DFT results

Task: estimate the r²SCAN+rVV10 result for wurtzite AlN alloyed with Sc at 50% of cation sites, where Sc-containing and Sc-free basal cation planes alternate (σ = 0, Al24Sc24N48 supercell, monodomain) (remark: functionals disagree widely).
Answer: clamped-ion piezoelectric constant e33 -0.61 C/m² and internal-strain part of the piezoelectric constant e33 2.54 C/m²

Task: estimate the r²SCAN+rVV10 result for wz-Ga0.75Sc0.25N with a cation-site B concentration of 12.5% (0 GPa, Ga30Sc12B6N48 quasirandom supercell, single configuration, one polar domain).
Answer: clamped-ion piezoelectric constant e33 -0.81 C/m², internal-strain part of the piezoelectric constant e33 2.92 C/m² and clamped-ion elastic constant C33 414 GPa

Q: What does r²SCAN+rVV10 give for La- and W-codoped o-HfO2 (Pca2₁), La at 12.5% and W at 6.25% of the cation sublattice (zero stress, single Hf26La4W2O64 SQS, single domain, axis 1 ∥ long axis, axis 3 ∥ P (fluorite reference))?
A: The clamped-ion piezoelectric constant e33 is 0.57 C/m², the internal-strain part of the piezoelectric constant e33 is -2.37 C/m² and the clamped-ion elastic constant C33 is 429 GPa.

Q: What does r²SCAN+rVV10 give for polar orthorhombic ZrO2 whose cation sites are 12.5% Y and 6.25% Ti, with 3.12% of the O sites vacant to compensate (zero stress, single Zr26Y4Ti2O62 SQS, single domain, axis 1 ∥ long axis, axis 3 ∥ P (fluorite reference)) (remark: the polar phase is strongly distorted)?
A: The clamped-ion piezoelectric constant e33 is 0.46 C/m², the internal-strain part of the piezoelectric constant e33 is -1.06 C/m² and the clamped-ion elastic constant C33 is 426 GPa.

Q: What does r²SCAN+rVV10 give for wz-Ga0.75Sc0.25N with a cation-site Y concentration of 16.7% (0 GPa, Ga28Sc12Y8N48 quasirandom supercell, single configuration, one polar domain)?
A: The clamped-ion piezoelectric constant e33 is -0.79 C/m², the internal-strain part of the piezoelectric constant e33 is 3.08 C/m² and the clamped-ion elastic constant C33 is 325 GPa.

Task: estimate the r²SCAN+rVV10 result for AlN in the wurtzite structure with 2.08% of its cations and 2.08% of its nitrogen atoms removed to form compensating vacancies (σ = 0, Al47N47 supercell, monodomain).
Answer: clamped-ion piezoelectric constant e33 -0.38 C/m², internal-strain part of the piezoelectric constant e33 1.95 C/m² and clamped-ion elastic constant C33 446 GPa

Task: estimate the r²SCAN+rVV10 result for wz-AlN with a cation-site La concentration of 8.33% (0 GPa, Al44La4N48 quasirandom supercell, single configuration, one polar domain).
Answer: clamped-ion piezoelectric constant e33 -0.54 C/m², internal-strain part of the piezoelectric constant e33 2.04 C/m² and clamped-ion elastic constant C33 430 GPa

Q: What does r²SCAN+rVV10 give for cation-deficient wurtzite Al0.75Sc0.25N with 2.08% of cation sites vacant to compensate O on 6.25% of anion sites ((0001) film, εxx = εyy = +3%, single SQS cell (Al35Sc12N45O3), single ferroelectric domain)?
A: The clamped-ion piezoelectric constant e33 is -0.29 C/m², the internal-strain part of the piezoelectric constant e33 is 3.19 C/m² and the clamped-ion elastic constant C33 is 346 GPa.

Q: What does r²SCAN+rVV10 give for ZrO2:Tm (Pca2₁, 18.8% cation-site substitution, 4.69% of O sites vacant for charge balance) (zero stress, single Zr26Tm6O61 SQS, single domain, axis 1 ∥ long axis, axis 3 ∥ P (fluorite reference)) (remark: the polar phase is strongly distorted; functionals disagree widely)?
A: The clamped-ion piezoelectric constant e33 is 0.40 C/m² and the internal-strain part of the piezoelectric constant e33 is -0.48 C/m².

Q: What does r²SCAN+rVV10 give for Hf0.5Zr0.5O2:Nd (Pca2₁, 18.8% cation-site substitution, 4.69% of O sites vacant for charge balance) (zero stress, single Hf13Zr13Nd6O61 SQS, single domain, axis 1 ∥ long axis, axis 3 ∥ P (fluorite reference)) (remark: the polar phase is strongly distorted)?
A: The clamped-ion piezoelectric constant e33 is 0.34 C/m², the internal-strain part of the piezoelectric constant e33 is -0.33 C/m² and the clamped-ion elastic constant C33 is 413 GPa.

Task: estimate the r²SCAN+rVV10 result for Sc- and Ta-codoped o-ZrO2 (Pca2₁), Sc at 12.5% and Ta at 12.5% of the cation sublattice (zero stress, single Zr24Sc4Ta4O64 SQS, single domain, axis 1 ∥ long axis, axis 3 ∥ P (fluorite reference)).
Answer: clamped-ion piezoelectric constant e33 0.66 C/m², internal-strain part of the piezoelectric constant e33 -2.31 C/m² and clamped-ion elastic constant C33 430 GPa

Task: estimate the r²SCAN+rVV10 result for wurtzite-structure AlN containing 16.7 at.% magnesium and 16.7 at.% zirconium relative to total cations ((0001) film, εxx = εyy = -2%, single SQS cell (Al32Mg8Zr8N48), single ferroelectric domain).
Answer: clamped-ion piezoelectric constant e33 -0.60 C/m², internal-strain part of the piezoelectric constant e33 2.40 C/m² and clamped-ion elastic constant C33 421 GPa

Q: What does r²SCAN+rVV10 give for wz-GaN with a cation-site In concentration of 33.3% ((0001) film, εxx = εyy = +3%, single SQS cell (Ga32In16N48), single ferroelectric domain)?
A: The clamped-ion piezoelectric constant e33 is -0.72 C/m², the internal-strain part of the piezoelectric constant e33 is 2.15 C/m² and the clamped-ion elastic constant C33 is 362 GPa.

Q: What does r²SCAN+rVV10 give for wurtzite GaN with Sc on 33.3% of the cation sites, with the dopants filling adjacent basal planes in turn (stress-free, Ga32Sc16N48 cell, single domain)?
A: The clamped-ion piezoelectric constant e33 is -0.94 C/m², the internal-strain part of the piezoelectric constant e33 is 1.93 C/m² and the clamped-ion elastic constant C33 is 368 GPa.

Q: What does r²SCAN+rVV10 give for oxygen-deficient ferroelectric o-phase Hf0.5Zr0.5O2 (Pca2_1), uncompensated, O-site vacancy fraction 1.56% (single-domain (001) epitaxial film at -2% in-plane biaxial strain, single Hf16Zr16O63 SQS, 1 ∥ long axis, 3 ∥ polarization defined relative to the fluorite phase)?
A: The clamped-ion piezoelectric constant e33 is 0.69 C/m², the internal-strain part of the piezoelectric constant e33 is -1.78 C/m² and the clamped-ion elastic constant C33 is 446 GPa.

Q: What does r²SCAN+rVV10 give for polar orthorhombic (Pca21) Hf0.5Zr0.5O2 with Sc on 6.25% of the cation sites and compensating vacancies on 1.56% of the O sites ((111) film at -2% biaxial strain, one quasi-random Hf15Zr15Sc2O63 cell, single domain, axis 1 the long one and 3 along the polarization as counted from fluorite)?
A: The clamped-ion piezoelectric constant e33 is 0.62 C/m², the internal-strain part of the piezoelectric constant e33 is -2.28 C/m² and the clamped-ion elastic constant C33 is 457 GPa.

Q: What does r²SCAN+rVV10 give for wurtzite-structure AlN containing 4.17 at.% indium and 4.17 at.% lutetium relative to total cations (0 GPa, Al44In2Lu2N48 quasirandom supercell, single configuration, one polar domain)?
A: The clamped-ion piezoelectric constant e33 is -0.47 C/m², the internal-strain part of the piezoelectric constant e33 is 2.03 C/m² and the clamped-ion elastic constant C33 is 452 GPa.

Task: estimate the r²SCAN+rVV10 result for wurtzite-structure AlN containing 4.17 at.% zinc and 4.17 at.% germanium relative to total cations (0 GPa, Al44Zn2Ge2N48 quasirandom supercell, single configuration, one polar domain).
Answer: clamped-ion piezoelectric constant e33 -0.47 C/m², internal-strain part of the piezoelectric constant e33 1.90 C/m² and clamped-ion elastic constant C33 475 GPa

Q: What does r²SCAN+rVV10 give for ZrO2:La (Pca2₁, 12.5% cation-site substitution, 3.12% of O sites vacant for charge balance) (single-domain (001) epitaxial film at 0% in-plane biaxial strain, single Zr28La4O62 SQS, 1 ∥ long axis, 3 ∥ polarization defined relative to the fluorite phase) (remark: the polar phase is strongly distorted)?
A: The clamped-ion piezoelectric constant e33 is 0.42 C/m², the internal-strain part of the piezoelectric constant e33 is -0.78 C/m² and the clamped-ion elastic constant C33 is 417 GPa.

Task: estimate the r²SCAN+rVV10 result for polar orthorhombic (Pca21) Hf0.5Zr0.5O2 ((011) film at -2% biaxial strain, one quasi-random Hf16Zr16O64 cell, single domain, axis 1 the long one and 3 along the polarization as counted from fluorite).
Answer: clamped-ion piezoelectric constant e33 0.66 C/m², internal-strain part of the piezoelectric constant e33 -2.27 C/m² and clamped-ion elastic constant C33 462 GPa

Task: estimate the r²SCAN+rVV10 result for wurtzite GaN with Ca on 8.33% of the cation sites and Si on 8.33% of the cation sites (stress-free, one quasi-random Ga40Ca4Si4N48 cell, single domain).
Answer: clamped-ion piezoelectric constant e33 -0.82 C/m², internal-strain part of the piezoelectric constant e33 1.62 C/m² and clamped-ion elastic constant C33 436 GPa

Q: What does r²SCAN+rVV10 give for Hf0.5Zr0.5O2:Ba (Pca2₁, 3.12% cation-site substitution, 1.56% of O sites vacant for charge balance) (single-domain (001) epitaxial film at +2% in-plane biaxial strain, single Zr16Hf15BaO63 SQS, 1 ∥ long axis, 3 ∥ polarization defined relative to the fluorite phase)?
A: The clamped-ion piezoelectric constant e33 is 0.56 C/m², the internal-strain part of the piezoelectric constant e33 is -2.70 C/m² and the clamped-ion elastic constant C33 is 406 GPa.

Task: estimate the r²SCAN+rVV10 result for wurtzite AlN in which Mg replaces 18.8% of the cations and 6.25% of the N sites are left vacant for charge compensation (0 GPa, Al39Mg9N45 quasirandom supercell, single configuration, one polar domain).
Answer: clamped-ion piezoelectric constant e33 -0.24 C/m², internal-strain part of the piezoelectric constant e33 2.16 C/m² and clamped-ion elastic constant C33 383 GPa

Q: What does r²SCAN+rVV10 give for Ce-doped polar orthorhombic HfO2 (Pca2₁) with Ce on 6.25% of cation sites (single-domain (001) epitaxial film at -3% in-plane biaxial strain, single Hf30Ce2O64 SQS, 1 ∥ long axis, 3 ∥ polarization defined relative to the fluorite phase) (remark: functionals disagree widely)?
A: The clamped-ion piezoelectric constant e33 is 0.69 C/m² and the internal-strain part of the piezoelectric constant e33 is -1.29 C/m².

Task: estimate the r²SCAN+rVV10 result for wz-AlN with a cation-site In concentration of 50% (0 GPa, Al24In24N48 quasirandom supercell, single configuration, one polar domain).
Answer: clamped-ion piezoelectric constant e33 -0.66 C/m², internal-strain part of the piezoelectric constant e33 1.98 C/m² and clamped-ion elastic constant C33 392 GPa

Task: estimate the r²SCAN+rVV10 result for wz-AlN with a cation-site Er concentration of 33.3% (0 GPa, Al32Er16N48 quasirandom supercell, single configuration, one polar domain).
Answer: clamped-ion piezoelectric constant e33 -0.51 C/m², internal-strain part of the piezoelectric constant e33 2.60 C/m² and clamped-ion elastic constant C33 364 GPa

Q: What does r²SCAN+rVV10 give for Hf0.5Zr0.5O2:Ca (Pca2₁, 9.38% cation-site substitution, 4.69% of O sites vacant for charge balance) (zero stress, single Zr15Hf14Ca3O61 SQS, single domain, axis 1 ∥ long axis, axis 3 ∥ P (fluorite reference)) (remark: a more distorted form of the stress-free polar phase is lower)?
A: The clamped-ion piezoelectric constant e33 is 0.46 C/m², the internal-strain part of the piezoelectric constant e33 is -1.10 C/m² and the clamped-ion elastic constant C33 is 422 GPa.

Task: estimate the r²SCAN+rVV10 result for wz-AlN with a cation-site Fe concentration of 16.7% (0 GPa, Al40Fe8N48 quasirandom supercell, single configuration, one polar domain) (remark: an electronic state is unsure).
Answer: clamped-ion piezoelectric constant e33 -0.61 C/m², internal-strain part of the piezoelectric constant e33 2.00 C/m² and clamped-ion elastic constant C33 451 GPa

Task: estimate the r²SCAN+rVV10 result for polar orthorhombic ZrO2 (space group Pca2_1) with 6.25% of the cations replaced by Ta and 3.12% of the anions replaced by N (zero stress, single Zr30Ta2O62N2 SQS, single domain, axis 1 ∥ long axis, axis 3 ∥ P (fluorite reference)).
Answer: clamped-ion piezoelectric constant e33 0.66 C/m², internal-strain part of the piezoelectric constant e33 -2.28 C/m² and clamped-ion elastic constant C33 432 GPa

Q: What does r²SCAN+rVV10 give for Ga- and Ta-codoped o-Hf0.5Zr0.5O2 (Pca2₁), Ga at 6.25% and Ta at 6.25% of the cation sublattice (zero stress, single Hf14Zr14Ga2Ta2O64 SQS, single domain, axis 1 ∥ long axis, axis 3 ∥ P (fluorite reference))?
A: The clamped-ion piezoelectric constant e33 is 0.62 C/m², the internal-strain part of the piezoelectric constant e33 is -2.29 C/m² and the clamped-ion elastic constant C33 is 446 GPa.

Task: estimate the r²SCAN+rVV10 result for wurtzite-structure GaN containing 16.7 at.% zinc and 16.7 at.% hafnium relative to total cations (0 GPa, Ga32Zn8Hf8N48 quasirandom supercell, single configuration, one polar domain).
Answer: clamped-ion piezoelectric constant e33 -0.90 C/m², internal-strain part of the piezoelectric constant e33 2.51 C/m² and clamped-ion elastic constant C33 407 GPa

Q: What does r²SCAN+rVV10 give for polar orthorhombic (Pca21) Hf0.5Zr0.5O2 with La on 6.25% of the cation sites and compensating vacancies on 1.56% of the O sites ((111) film at 0% biaxial strain, one quasi-random Hf15Zr15La2O63 cell, single domain, axis 1 the long one and 3 along the polarization as counted from fluorite)?
A: The clamped-ion piezoelectric constant e33 is 0.60 C/m², the internal-strain part of the piezoelectric constant e33 is -2.08 C/m² and the clamped-ion elastic constant C33 is 421 GPa.